DFT results

compound & space group & functional & heat of formation [eV per atom] \\
\hline
indium orthotantalate (InTaO4) & No. 65 & DFT (r2SCAN) & -2.58 \\